* Al6Co5 (001) surface (Immm, orthorhombic): DFT (r2SCAN) surface energy per unit area 2.21 J m-2
* Ag2YZn3 (20-21) surface (P6/mmm, hexagonal): DFT (r2SCAN) surface energy per unit area 1.23 J m-2